Computed values

- tetragonal AlSc2Y (space group No. 123): r2SCAN reflectance at a wavelength of 450 nm 44 %, reflectance at a wavelength of 550 nm 53 %, reflectance at a wavelength of 633 nm 62 %, reflectance at a wavelength of 650 nm 63 %
- CeIr3 (space group R-3m): r2SCAN reflectance at a wavelength of 450 nm 60 %, reflectance at a wavelength of 550 nm 63 %, reflectance at a wavelength of 633 nm 67 %, reflectance at a wavelength of 650 nm 67 %
- tetragonal Ga4Cu15Si (space group No. 123): r2SCAN reflectance at a wavelength of 450 nm 61 %, reflectance at a wavelength of 550 nm 69 %, reflectance at a wavelength of 633 nm 70 %, reflectance at a wavelength of 650 nm 71 %
- tetragonal InNi3 (space group No. 139): r2SCAN reflectance at a wavelength of 450 nm 50 %, reflectance at a wavelength of 550 nm 60 %, reflectance at a wavelength of 633 nm 66 %, reflectance at a wavelength of 650 nm 67 %
- hexagonal Ga3RhLa3Si2 (space group No. 189): r2SCAN reflectance at a wavelength of 450 nm 52 %, reflectance at a wavelength of 550 nm 55 %, reflectance at a wavelength of 633 nm 54 %, reflectance at a wavelength of 650 nm 53 %
- cubic Mn23C6 (space group No. 225): r2SCAN reflectance at a wavelength of 450 nm 54 %, reflectance at a wavelength of 550 nm 55 %, reflectance at a wavelength of 633 nm 56 %, reflectance at a wavelength of 650 nm 56 %
- orthorhombic AlNb4 (space group No. 69): r2SCAN reflectance at a wavelength of 450 nm 55 %, reflectance at a wavelength of 550 nm 61 %, reflectance at a wavelength of 633 nm 61 %, reflectance at a wavelength of 650 nm 61 %
- tetragonal GaRuMg2Ba (space group No. 123): r2SCAN reflectance at a wavelength of 450 nm 37 %, reflectance at a wavelength of 550 nm 35 %, reflectance at a wavelength of 633 nm 31 %, reflectance at a wavelength of 650 nm 30 %
- monoclinic BiGaCa2As (space group No. 11): r2SCAN+rVV10 reflectance at a wavelength of 450 nm 38 %, reflectance at a wavelength of 550 nm 35 %, reflectance at a wavelength of 633 nm 38 %, reflectance at a wavelength of 650 nm 39 %
- rhombohedral Pd2ScLa (space group No. 166): r2SCAN reflectance at a wavelength of 450 nm 42 %, reflectance at a wavelength of 550 nm 50 %, reflectance at a wavelength of 633 nm 59 %, reflectance at a wavelength of 650 nm 59 %
- tetragonal Pd2NiCo (space group No. 123): r2SCAN reflectance at a wavelength of 450 nm 63 %, reflectance at a wavelength of 550 nm 67 %, reflectance at a wavelength of 633 nm 69 %, reflectance at a wavelength of 650 nm 69 %
- orthorhombic In2Rh2Mg7 (space group No. 71): r2SCAN reflectance at a wavelength of 450 nm 61 %, reflectance at a wavelength of 550 nm 58 %, reflectance at a wavelength of 633 nm 57 %, reflectance at a wavelength of 650 nm 58 %
- hexagonal Ni6NbTi (space group No. 187): r2SCAN reflectance at a wavelength of 450 nm 66 %, reflectance at a wavelength of 550 nm 66 %, reflectance at a wavelength of 633 nm 63 %, reflectance at a wavelength of 650 nm 63 %
- Nd2ScSi2 (space group P4/mbm): r2SCAN reflectance at a wavelength of 450 nm 46 %, reflectance at a wavelength of 550 nm 46 %, reflectance at a wavelength of 633 nm 47 %, reflectance at a wavelength of 650 nm 47 %
- trigonal Ga2Zn2ScSr (space group No. 164): r2SCAN reflectance at a wavelength of 450 nm 50 %, reflectance at a wavelength of 550 nm 50 %, reflectance at a wavelength of 633 nm 57 %, reflectance at a wavelength of 650 nm 57 %
- tetragonal IrLaPF (space group No. 129): r2SCAN reflectance at a wavelength of 450 nm 42 %, reflectance at a wavelength of 550 nm 41 %, reflectance at a wavelength of 633 nm 43 %, reflectance at a wavelength of 650 nm 44 %